| compound | theory | remark | distance between the newly bonded Ta and Si atoms in the first product [Å] | MBO of the newly formed Ta–Si bond in product 1 | Hirshfeld charge of Ta in the first product [e] |
|---|---|---|---|---|---|
| gas-phase silylation reaction TaCl5 + SiH2Cl2 → Ta(SiHCl2)Cl4 + HCl | ωB97X-D3(BJ) | an atom bridges the metal and another atom in the product | 2.55 | 0.86 | 0.46 |